Computed values

| crystal | symmetry | case | method | remark | result |
|---|---|---|---|---|---|
| CaMgPt2Al2 (10-10) surface | P-3m1, #164 | d_slab = 3.8 Å | MS-B86bl | - | electronic density of states near the Fermi level (within about 0.2 eV) 0.462 states/eV per atom |
| ordered HgS0.25Se0.5Te0.25 | I-42m, #121 | neutral sulfur monovacancy, 32-atom supercell, elemental reference states | HSE | doubtful: it includes the strain energy of another functional's geometry | E_f 2.21 eV |